Simulation summary

r²SCAN+rVV10 run on pristine tantalum (110) substrate, Hf atom (bonded to 4 Cl, and to 2 Ta of the surface) of intact adsorbed HfCl4, coverage 0.81 per nm² (remark: partly dissociated, with a bond stretched by over 18%) finished: shortest Hf–Cl bond length = 2.47 angstrom, maximum Hf–Cl bond length = 2.83 angstrom, adsorbate–surface Hf–Ta bond length = 2.76 angstrom, z coordinate relative to the highest non-hydrogen atom of the slab without adsorbate = 2.3 angstrom